Computed values

With HSE06, we obtain for As at a substitutional site (AsGe) in diamond-cubic germanium in Fd-3m (defect charge of +1) a d(As–Ge) for the 4 closest Ge atoms of 2.50 Å and a spring constant along the As–Ge axis for each of the 4 nearest Ge atoms of 5.6 eV/Å².